formula, system, theory, remark, log10 of the ZPE-corrected forward rate constant in s⁻¹ at 125 °C, log10 of the ZPE-corrected forward rate constant in s⁻¹ at 400 °C
near-interfacial Ge DB with three back bonds to Si in a stack of SiO2 on strain-relaxed (001) Si0.75Ge0.25, "0.5 Å into the Si0.75Ge0.25 from interface 2, total charge 0, reaction: Ge• + HF → Ge-F + H", r2SCAN+rVV10 + transition-state theory with a kT/h prefactor, "one path at one site in one model; the released atom ends up bonded, not free; not checked against measurements", -1.4, 4.7